Formula	Space group	Case	Theory	Remark	Result	lab value
Cu5Zn2Al	-	(100) film, about 7 Å thick ({110} on the underlying tetragonal axes), with Ga for the outermost Al	r2SCAN	-	vacuum work function 4.41 eV	-
AgCsSe4(100) slab	P2_12_12_1, no. 19	8.6-Å-thick slab	PBEsol+D3(BJ)	doubtful: it includes the strain energy of another functional's geometry	surface energy per unit area 0.61 J/m2	-
Fr5HF4	I4/m	(110) surface, 13.7 Å film	r2SCAN+D4+SOC	-	surface energy per unit area 0.26 J/m2	-
HfFe4Ge6	I-42m	(001) surface, 8.6 Å film	r2SCAN+rVV10	-	vacuum work function 5.15 eV	-
BiScO3(100) slab	Pnma, no. 62	11.7-Å-thick slab	SevenNet-l3i5 (machine-learned potential)	-	surface energy per unit area 0.76 J/m2	-
diindium selenide (In2Se)	P2_1/m, no. 11	-	HSEsol	-	volume per atom 25.7 Å3/atom	-
cobalt distannide (CoSn2)	I4/mcm, no. 140	Sb_Sn, 6.25% Sb-doped	PBEsol+DMFT	-	maximum long-time d-shell magnetic moment in the paramagnetic phase 0.168 μB; maximum instantaneous local moment of a d shell 1.389 μB	-
rutile SnO2	P42/mnm	Zr substituting for Sn, 25% Zr	PBE0+SOC	-	calculated widest DOS gap near the Fermi level EF 4.409 eV; calculated gap between the highest occupied and lowest unoccupied levels 4.409 eV	undoped SnO2 (tetragonal, P42/mnm): band gap 3.6 eV
ZrZnInAl	Pmmm	neutral In vacancy, 32-atom cell, from the pure elements	HSE06	doubtful: it includes the strain energy of another functional's geometry	E_form 1.50 eV	-
μ-Fe6Ta7	-	-	PBEsol	-	volume per atom 14.1 Å3/atom	-
Pd3Pt3Mo	P6_3/m, no. 176	-	EAM (force field)	-	Hill-averaged shear modulus GH 49.12 GPa; Hill Young's modulus EH 137.1 GPa; elastic stiffness constant C11 311.9 GPa; elastic stiffness constant C12 202.8 GPa; elastic stiffness constant C13 157.2 GPa; elastic stiffness constant C33 314.9 GPa	-
Ga2AgAsSe2(100) slab	I-4m2, no. 119	8.0-Å-thick slab	HSE06	-	calculated energy band gap 0.41 eV	-
GaIn5P5As	Pmm2, no. 25	neutral V_P (site 4 of 5), 24-atom supercell, elemental reference states	HSE06	doubtful: it includes the strain energy of another functional's geometry	E_form 3.05 eV	-
AlGa2LaMg(100) slab	I-4m2, no. 119	10.8-Å-thick slab	r2SCAN	doubtful	DOS within ~0.2 eV of EF 0.351 states/eV per atom	-
TiBi4	C2/c	(001) surface, 6.8 Å film	PBEsol	doubtful: the cells may differ in a second way, such as a distortion that only some of them made, so their differences needn't come from the stated change	surface energy per unit area 0.33 J/m2	-
NbVN2	Imm2	-	PBEsol	-	cell parameter a 2.846 angstrom; unit-cell edge length b 5.490 angstrom; lattice parameter c 4.903 angstrom; crystallographic density Dx 7.451 g/cc; mean distance to the closest neighbouring atom 2.117 angstrom; separation of the closest pair of atoms 2.115 angstrom	-
AlHf2N MAX phase(10-10) slab	-	13.7-Å-thick slab	HSEsol	-	vacuum work function 3.91 eV	-
Fe3CoNi	R3m	-	r2SCAN	not the ground state; doubtful: it includes the strain energy of another functional's geometry	formation energy 0.07 eV per atom	-
CoPt2Ni4	R3m	-	LDA	-	magnetic moment 0.68 μ_B/atom	-
AlCoRhRu(11-20) slab	P3m1, no. 156	5.4-Å-thick slab	LDA	doubtful: it includes the strain energy of another functional's geometry	surface energy per unit area 2.69 J/m2	-
Bi2GaZr5Hf	Amm2, no. 38	-	PBEsol	-	DOS within ~0.4 eV of EF 0.470 states/eV per atom; Hill-averaged shear modulus GH 55.82 GPa; Hill Young's modulus EH 143.9 GPa; maximum phonon frequency at Γ (simulation cell) 270.6 cm-1; Hf6GaBi2–Zr6GaBi2 mixing energy (P-62m endmembers as reference) -14.38 meV atom⁻¹; VRH Poisson's ratio 0.288	-
Ga7Zn5La	C2, no. 5	neutral V_Zn (next to 6 Ga and 4 Zn), 26-atom supercell	r2SCAN+rVV10	-	DOS within ~0.4 eV of EF 0.329 states/eV per atom	-
CuAgK2Te2	P-6m2, no. 187	Ba_K, 1-in-8 replacement	HSE06	doubtful: it includes the strain energy of another functional's geometry	substitution energy 0.06 eV	-
Mo3S5Te	-	P_S (site 3 of 5) in a sheet, 1-in-15 replacement	LDA	-	net μ_spin per cell 0.990 μB; maximum local spin moment 0.306 μB	-